RPBE predicts that orthorhombic SiGe$_{7}$ (Pmm2, orthorhombic) (shear strain of +2.25% between the [100] and [010] directions) has an energy relative to the unstrained cell of 1.203 meV/atom and a shear stress of 0.744 GPa. EAM (force field) gives rhombohedral Co$_{2}$PtCu$_{4}$ (R3m, rhombohedral) (ε$_{biax}$ = -1.2% in the (0001) plane) an energy relative to the unstrained cell of 3.181 meV/atom and a mean in-plane stress, positive in tension of -3.637 GPa. EAM (force field) predicts that B2 NiAl (Pm-3m, cubic) (+1% strain applied along the [111] axis) has an energy relative to the unstrained cell of 0.639 meV/atom and a uniaxial stress, positive in tension of 1.505 GPa. PET-MAD-S 1.6 (machine-learned potential) predicts that tetragonal SrCaHf$_{2}$O$_{6}$ (I-42m, tetragonal) (-3.6% (001) biaxial strain, out-of-plane dimension fixed) has an energy relative to the unstrained cell of 42.83 meV/atom and a mean in-plane stress, positive in tension of -15.62 GPa. GFN1-xTB (tight binding) gives orthorhombic InGa$_{3}$N$_{4}$ (Amm2, orthorhombic) (ε$_{biax}$ = -1.5% in the (010) plane) an energy relative to the unstrained cell of 3.432 meV/atom and a mean in-plane stress, positive in tension of -2.723 GPa. MACE-MPA-0 (machine-learned potential) gives fluorite-type CoSi$_{2}$ (Fm-3m, cubic) (-1.5% strain applied along the [110] axis) an energy relative to the unstrained cell of 1.766 meV/atom and a uniaxial stress, positive in tension of -2.823 GPa. PET-OMat-S (machine-learned potential) predicts that InN (+2.4% (0001) biaxial strain, out-of-plane dimension fixed) has an energy relative to the unstrained cell of 15.46 meV/atom and a mean in-plane stress, positive in tension of 6.194 GPa. MACE-MPA-0 (machine-learned potential) gives tetragonal Ca$_{2}$CuO$_{2}$Cl$_{2}$ (I4/mmm, tetragonal) (shear strain of +1.2% between the [110] and [001] directions) an energy relative to the unstrained cell of 0.175 meV/atom and a shear stress of 0.275 GPa. CHGNet 0.3.0 (machine-learned potential) gives CsCl-type FeAl (ε$_{biax}$ = +1.2% in the (001) plane) an energy relative to the unstrained cell of 1.570 meV/atom and a mean in-plane stress, positive in tension of 1.524 GPa. PET-MAD-S 1.6 (machine-learned potential) gives rhombohedral Li$_{5}$NCl$_{2}$ (R-3m, rhombohedral) (uniaxial ε_[1-100] = +1.5%, ε$_{⊥}$ = 0) an energy relative to the unstrained cell of 0.810 meV/atom and a uniaxial stress, positive in tension of 1.238 GPa. PET-MAD-S 1.6+D3(BJ) (machine-learned potential) gives hexagonal WMoSe$_{4}$ (P-6m2, hexagonal) (ε$_{biax}$ = +1.2% in the (0001) plane) an energy relative to the unstrained cell of 3.747 meV/atom and a mean in-plane stress, positive in tension of 2.350 GPa. GFN1-xTB (tight binding) predicts that hexagonal W$_{3}$MoS$_{8}$ (P-6m2, hexagonal) (-0.5% strain applied along the [1-100] axis) has an energy relative to the unstrained cell of 0.242 meV/atom and a uniaxial stress, positive in tension of -0.923 GPa. DFT-PBEsol gives tetragonal HfZrO$_{4}$ (P-4m2, tetragonal) (+2% (001) biaxial strain, out-of-plane dimension fixed) an energy relative to the unstrained cell of 15.53 meV/atom and a mean in-plane stress, positive in tension of 11.40 GPa. PBE+D3(BJ) predicts that Sb2Se2Te (R-3m) (-1.5% uniaxial strain along [1-100]) has an energy relative to the unstrained cell of 1.189 meV/atom and a uniaxial stress, positive in tension of -0.892 GPa. PET-MAD-S 1.6 (machine-learned potential) gives orthorhombic MgZn$_{4}$O$_{5}$ (Imm2, orthorhombic) (-1.2% strain applied along the [010] axis) an energy relative to the unstrained cell of 0.585 meV/atom and a uniaxial stress, positive in tension of -1.366 GPa. SevenNet-l3i5 (machine-learned potential) predicts that Na2CuF4 (P21/c) (+3% uniaxial strain along [010]) has an energy relative to the unstrained cell of 1.485 meV/atom and a uniaxial stress, positive in tension of 1.257 GPa.